Formula; Symmetry; Method; Photon energy at which the absorption coefficient reaches 10 μm⁻¹ [eV]; Power reflection coefficient at 589 nm [%]; Refractive index n (λ = 589 nm); Optical constant k at λ = 589 nm; Refractive index n (λ = 193 nm); Optical constant k at λ = 193 nm
Ca3Mg2Cu2As4; P-3m1; r²SCAN; 2.156; 37.21; 4.088; 0.394; 1.611; 2.193